Simulation summary

formula  space group  case  theory  remark  E_vac − E_CBM [eV]
LaYO3(11-20) slab  P-3m1  film 5.7 angstroms in thickness  PBEsol  -  1.45
BeCl2  P-3m1  sheet, 3 layers  r²SCAN+D3(BJ)  -  1.45
Sb4Se5S  Pmn2_1  sheet, number of layers: 1  revPBE+D3  doubtful  4.30
hexagonal-diamond Ge(11-20) slab  P6_3/mmc  H-terminated 4.0 Å slab  PBEsol+D3(BJ)  -  2.39